Calculated properties

With r2SCAN, we obtain for Mo$_3$N$_2$ (C2/m, #12) a shear modulus of 167 GPa and a tensile modulus of 431 GPa.
Calculations on the (111) surface of YbPd (Pm$\bar{3}$m, #221) with r2SCAN yield a surface formation energy of 1.11 J/m2.